Computed values

La₂OTe₂ (Ibam) was studied in hybrid DFT (HSE06), where its E_f equals -2.48 eV/atom.

Fe₆Co₄MnNi (C2/m) was studied in DFT-PBEsol, where its compression modulus equals 206 GPa.

Rb₂LaBiTe₄ (P2/m) was studied in r2SCAN+SOC, where its E_f equals -1.20 eV/atom.

Cd₄BeSeTe₄ (I4̄m2) was studied in hybrid DFT (HSE06), where its volume per atom equals 31.2 Å3/atom.